DFT results

1. Ti on In's site with added H near the interface of amorphous Al2O3 on bixbyite In2O3(001), 3.7 Å into the bixbyite In2O3 from interface 1: r2SCAN (remark: one site in one model; shallow levels aren't counted) stable charge across the gap of bixbyite In2O3 2 e